Simulation summary

r2SCAN+rVV10 run on Si₀.₅₂B₀.₀₇N₀.₂₃H₀.₁₈ glass (mass density 2.011 g cm⁻³) (remark: a learned potential made the glass) finished: pressure = -1.7 GPa
r2SCAN+rVV10 run on C–H glass (70 at.% C and 30 at.% H, mass density 2.675 g cm⁻³) (remark: a learned potential made the glass; the glass is under strong stress) finished: pressure = 23.2 GPa
r2SCAN+rVV10 run on Si₀.₅₆H₀.₄₄ glass (mass density 1.948 g cm⁻³) (remark: a learned potential made the glass) finished: pressure = 4.0 GPa
r2SCAN+rVV10 run on Si₀.₆₇N₀.₃₃ glass (mass density 2.327 g cm⁻³) (remark: a learned potential made the glass) finished: pressure = -5.8 GPa
r2SCAN+rVV10 run on Si₀.₁₇C₀.₄₉N₀.₁H₀.₂₄ glass (mass density 1.893 g cm⁻³) (remark: a learned potential made the glass) finished: pressure = -1.2 GPa
r2SCAN+rVV10 run on amorphous Si60B40 at 2.215 g/cm³ (remark: a learned potential made the glass) finished: pressure = -4.5 GPa
r2SCAN+rVV10 run on Si₀.₅₈N₀.₄₂ glass (mass density 2.717 g cm⁻³) (remark: a learned potential made the glass) finished: pressure = -2.4 GPa
r2SCAN+rVV10 run on Si₀.₁₇C₀.₄₅N₀.₂₃H₀.₁₅ glass (mass density 3.127 g cm⁻³) (remark: a learned potential made the glass; the glass is under strong stress; the alloy has partly unmixed) finished: pressure = 19.3 GPa